| Compound | System | Functional | Remark | Shortest interfacial Si–Ta bond, adsorbate Si to surface Ta [Å] | Shortest interfacial H–Ta bond, adsorbate H to surface Ta [Å] | Longest intra-adsorbate Si-H bond length [Å] |
|---|---|---|---|---|---|---|
| SiH<sub>4</sub> adsorbate on Si-terminated TaSi<sub>2</sub>(10-12) bearing 17.7 Ta atoms nm⁻² | 1.53 nm² cell | rev-vdW-DF2 | an adsorbed state may be short-lived; it may split as it lands; the layer has a lower arrangement that the search missed | 2.59 | 1.90 | 1.76 |